Calculated properties

We ran r2SCAN+rVV10 on the etch step (*NH)(*O)2SiF + HCl(g) → (*O)2SiClF···*NH2 (HCl adding across the Si-N back bond; NH in place of one of the site's O neighbours) on α-cristobalite SiO2(101) with 4.9 single silanols per nm² (1.63 nm² cell) and found that its atomic charge of the reacting Si atom at the transition state from Bader analysis is 3.31 e, its atomic charge of the reacting N atom at the transition state from Bader analysis is -1.74 e, its atomic charge of the reacting Cl atom at the transition state from Bader analysis is -0.76 e and its atomic charge of the reacting H atom at the transition state from Bader analysis is 0.49 e. When the etch step (*N)2(*NH)Si(SH) + HF(g) + H2O(g) → (*N)2(*NH)SiF + H2O(g) + H2S(g) (HF replacing SH, with H2O as the proton's relay) on β-Si$_3$N$_4$(0001) with a mixed termination of 6.0 NH$_2$ nm⁻² and 6.0 NH nm⁻² (1.50 nm² surface cell) is calculated with r2SCAN+rVV10 (remark: charges from the smooth valence density), the Bader effective charge of the reacting Si atom at the reaction's saddle point is 3.02 e, the Bader effective charge of the reacting S atom at the reaction's saddle point is 0.05 e, the Bader effective charge of the reacting F atom at the reaction's saddle point is -0.84 e and the Bader effective charge of the reacting O atom at the reaction's saddle point is -1.30 e.